DFT results

Crystal & Symmetry & System & Method & Result & lab value \\
\hline
Ga1 In1 O6 Sc2 & R3, No. 146 & -1.5% uniaxial strain along [1-100] & DFT-PBEsol & hole effective mass (harmonic mean over directions) 1.683 m_e; strain-induced change in total energy 1.657 meV/atom; uniaxial stress (+ tensile, − compressive) -3.131 GPa & - \\
wurtzite BeTe & P6$_{3}$mc, No. 186 & +1.5% biaxial strain in the (0001) plane & HSEsol & theoretical bandgap energy 2.88 eV & unstrained BeTe (zinc blende, F-43m): band gap 2.8 eV (300 K, indirect, optical reflection) \\